{"compound": "a-InGaZnO4", "system": "O atom (bonded to 1 In, 1 Ga and 1 Zn; 3.65 Å from the defect) at an O vacancy holding one H (charge -1; as H on metal; the missing O was bonded to 2 In, 1 Ga and 1 Zn; nearest metals Zn at 1.6 Å, Ga at 2.2 Å, In at 2.4 Å, Ga at 3.1 Å and In at 3.3 Å)", "method": "HSE06 on r2SCAN geometries", "remark": "such values missed their lab check; a learned potential made the glass; metals trap two of the electrons, and in HSE06 such forms are almost never as stable as charge +1", "NQCC C_Q for ¹⁷O [MHz]": 5.44}